Simulation summary

Q: What does r2SCAN give for BaPdScS3 (space group Cmcm)?
A: The stiffness matrix element C<sub>44</sub> is 18.8 GPa.

Q: What does r2SCAN give for tetragonal Hf<sub>2</sub>FeIr (space group P4/mmm)?
A: The stiffness matrix element C<sub>11</sub> is 264 GPa and the stiffness matrix element C<sub>12</sub> is 148 GPa.

Task: estimate the r2SCAN result for tetragonal BaIn<sub>8</sub> (space group I4/mmm).
Answer: stiffness matrix element C<sub>66</sub> 4.2 GPa

Q: What does r2SCAN give for cubic VCoRuSi (space group F-43m)?
A: The stiffness matrix element C<sub>44</sub> is 112 GPa.

Q: What does r2SCAN give for tetragonal Sr<sub>2</sub>PdPt<sub>4</sub>Si<sub>3</sub> (space group P-4m2)?
A: The stiffness matrix element C<sub>44</sub> is 13.4 GPa.

Task: estimate the r2SCAN result for tetragonal Zr<sub>2</sub>MnPt (space group P4/mmm).
Answer: stiffness matrix element C<sub>66</sub> 35.7 GPa

Task: estimate the r2SCAN result for monoclinic Rh<sub>4</sub>PdPt<sub>3</sub> (space group C2/m).
Answer: stiffness matrix element C<sub>25</sub> 2.2 GPa

Q: What does r2SCAN give for monoclinic Mg<sub>2</sub>Rh<sub>3</sub>Ir<sub>3</sub>B<sub>4</sub> (space group Pm)?
A: The stiffness matrix element C<sub>33</sub> is 356 GPa.